DFT results

| Formula | Symmetry | System | Functional | Result |
|---|---|---|---|---|
| orthorhombic FeAlF5 | Immm | - | r²SCAN+U | incompressibility 108 GPa |
| trigonal MgTiCl6 | P-31m | - | r²SCAN+rVV10 | G 8 GPa; modulus of elasticity 20 GPa |
| Lu2O3 | Ia-3 | (111) surface | r2SCAN | surface formation energy 1.17 J/m2 |
| cubic TaPtGa | F-43m | temperature: 300 | r2SCAN | r2SCAN-BTE phonon thermal conductivity at room temperature, maximised over all directions 30.41 W/mK; mean κ_lat at room temperature with no phonon–isotope scattering (r2SCAN phonon BTE) 30.89 W/mK; r2SCAN BTE 4ph share of heat-carrying phonon scattering at room temperature 4.7 %; phonon mean free path at which the normalized cumulative κ_L reaches 0.5 (BTE with r2SCAN, T = 300 K) 86.6 nm; κ_ph,a (300 K, r2SCAN BTE) 30.41 W/mK; b-axis lattice thermal conductivity at room temperature from the Boltzmann transport equation with r2SCAN 30.41 W/mK |
| tetragonal HfTa2Nb5 | P4/mmm | - | r²SCAN with the coupling to phonons | electronic specific heat coefficient γ calculated with r2SCAN 74.33 mJ/(mol K²) |
| CaSb2S4 | Pnma | - | r²SCAN+rVV10 | net magnetization 0.00 μ_B/atom |
| Y2B5 | P21/c | - | r2SCAN | ΔE_f -0.67 eV atom⁻¹ |
| (112)-oriented orthorhombic Ca2Au5Zn5 surface | Pmmm | - | r2SCAN | surface formation energy 1.01 J/m2 |